With DD-RSH-CAM, we obtain for a Ru atom occupying a Ga lattice site in ordered Ga$_{0.875}$Al$_{0.125}$As in F$\bar{4}$3m (ordered-alloy cell, site 4a, As coordination number 4, mean interatomic distance to these As atoms 2.46 Å) a nearest-neighbour Ru–As distance, charge state -2 of 2.42 Å and a Ru displacement from the ideal lattice site, charge state -2 of 0.01 Å.
With DD-RSH-CAM, we obtain for a Ru atom occupying an Al lattice site in luzonite Ga$_{0.75}$Al$_{0.25}$As (chemically ordered alloy) a nearest-neighbour Ru–As distance, charge state +1 of 2.36 Å, a Ru displacement from the ideal lattice site, charge state +1 of 0.01 Å, a nearest-neighbour Ru–As distance, charge state 0 of 2.38 Å, a Ru displacement from the ideal lattice site, charge state 0 of 0.12 Å, a nearest-neighbour Ru–As distance, charge state -1 of 2.41 Å and a Ru displacement from the ideal lattice site, charge state -1 of 0.01 Å.